compound	case	method	remark	highest filled level relative to the vacuum (on the atom's side) [eV]	lowest empty level relative to the vacuum (on the atom's side) [eV]
free-standing monolayer 1H-MoS2 with three empty S columns encircling one ring and one adsorbed Pb atom	adsorption site, 75-atom periodic sheet	HSE06+rVV10 on r²SCAN+rVV10 geometries	-	-6.02	-4.66
single Sr atom on suspended single-layer InSe with one V_Se in the top face	adatom arriving from the upper side, at its relaxed position, 63-atom periodic layer	r²SCAN+rVV10	-	-4.30	-3.33
one Cd atom on suspended single-layer 1T-HfS2 with a closest-spaced pair of V_S, one per face	adsorption site, 46-atom periodic sheet	HSE06+rVV10 on r²SCAN+rVV10 geometries	the spin state depends on the k-mesh	-4.79	-4.46
one Ga atom on substrate-free monolayer 1H-MoTe2 with one vacant Mo site	adsorption site, 62-atom periodic sheet	HSE06+rVV10 on r²SCAN+rVV10 geometries	-	-4.80	-4.28
one Zr atom on suspended single-layer 1T-ZrS2 with a closest-spaced pair of V_S, one per face	adsorption site, 46-atom periodic sheet	HSE06+rVV10 on r²SCAN+rVV10 geometries	-	-4.61	-4.18
one Sc atom on suspended single-layer 1H-WSe2 with one O substituting for Se on the upper side	adatom arriving from the upper side, at its relaxed position, 81-atom periodic layer	r²SCAN+rVV10	-	-3.74	-3.41
single Y atom on suspended single-layer InSe with one V_Se in the top face	adatom arriving from the upper side, at its relaxed position, 63-atom periodic layer	r²SCAN+rVV10	-	-4.71	-4.03
one Y atom on suspended single-layer 1T-PtSe2 with a closest-spaced pair of V_Se, one per face	adsorption site, 46-atom periodic sheet	HSE06+rVV10 on r²SCAN+rVV10 geometries	-	-5.22	-4.45